Relaxed structures from a DFT study of the reaction Al(C2H5)3* → Al(C2H5)2* + C2H5* on Al-terminated Al3Ta(110) precovered with 5.7 Br per nm²

They can include metastable forms and reference structures, such as a clean host or a free molecule. Learned potentials proposed many of the starting structures, and made any amorphous part.

A slab (Al66Br8Ta18), relaxed in rev-vdW-DF2 with the first 48 atoms held:
92
Lattice="10.8783 0 0 -2.7196 12.8247 0 0 0 30" pbc="T T F"
Al 1.36 2.138 6
Al 4.079 2.138 6
Al 6.799 2.138 6
Al 9.518 2.138 6
Al -1.36 6.412 6
Al 1.36 6.412 6
Al 4.079 6.412 6
Al 6.799 6.412 6
Al -1.36 10.687 6
Al 1.36 10.687 6
Al 4.079 10.687 6
Al 6.799 10.687 6
Al 0 0 7.36
Ta 2.72 0 7.36
Al 5.439 0 7.36
Ta 8.159 0 7.36
Ta 0 4.275 7.36
Al 2.72 4.275 7.36
Ta 5.439 4.275 7.36
Al 8.159 4.275 7.36
Al 0 8.55 7.36
Ta 2.72 8.55 7.36
Al 5.439 8.55 7.36
Ta 8.159 8.55 7.36
Al 1.36 2.138 8.72
Al 4.079 2.138 8.72
Al 6.799 2.138 8.72
Al 9.518 2.138 8.72
Al -1.36 6.412 8.72
Al 1.36 6.412 8.72
Al 4.079 6.412 8.72
Al 6.799 6.412 8.72
Al -1.36 10.687 8.72
Al 1.36 10.687 8.72
Al 4.079 10.687 8.72
Al 6.799 10.687 8.72
Ta 0 0 10.079
Al 2.72 0 10.079
Ta 5.439 0 10.079
Al 8.159 0 10.079
Al 0 4.275 10.079
Ta 2.72 4.275 10.079
Al 5.439 4.275 10.079
Ta 8.159 4.275 10.079
Ta 0 8.55 10.079
Al 2.72 8.55 10.079
Ta 5.439 8.55 10.079
Al 8.159 8.55 10.079
Al 1.356 2.129 11.416
Al 6.811 2.146 11.402
Al 9.531 2.126 11.45
Al 1.36 6.412 11.41
Al 4.083 6.419 11.428
Al 6.799 6.412 11.435
Al 9.515 6.405 11.428
Al 1.364 10.696 11.416
Al 4.067 10.698 11.45
Al 6.787 10.679 11.402
Al 4.073 2.148 11.451
Al -1.353 10.676 11.452
Ta 2.719 0 12.699
Ta 8.159 0 12.747
Ta 0.012 4.258 12.741
Ta 5.451 4.289 12.733
Ta 8.146 8.535 12.732
Ta 2.707 8.566 12.742
Al 8.171 4.29 12.947
Al 5.427 8.534 12.946
Al 5.438 0.015 12.988
Al 2.737 4.233 13.047
Al -0.017 8.591 13.046
Al 8.16 12.81 12.988
Al 1.36 6.412 14.026
Al 1.413 2.086 14.112
Al 6.759 2.157 14.081
Al -1.297 6.422 14.132
Al 4.016 6.403 14.13
Al 1.306 10.739 14.112
Al 6.839 10.666 14.081
Al 4.075 2.114 14.24
Al -1.356 10.709 14.241
Al 9.546 2.169 14.286
Al 6.8 6.413 14.25
Al 4.052 10.656 14.285
Br 7.814 2.411 16.238
Br 5.785 10.417 16.239
Br 0.345 1.704 16.259
Br 8.558 6.161 16.301
Br 5.05 6.662 16.297
Br 2.376 11.12 16.258
Br 4.085 2.237 16.579
Br -1.359 10.578 16.579
